First-principles data

Task: estimate the RPBE+D3 result for MgZnSn<sub>2</sub>O<sub>6</sub> in R3 (+1.5% isotropic strain within the (0001) plane).
Answer: hole mass (harmonic mean over directions) 2.052 m_e

Q: What does HSE06 give for In<sub>2</sub>Ga<sub>3</sub>AlSb<sub>6</sub> in P3m1 ([1-100]–[11-20] shear strain: +1.5%) (remark: doubtful: the step to a band edge, which was taken from another method's bands, may not hold here)?
A: The theoretical band gap is 0.00 eV.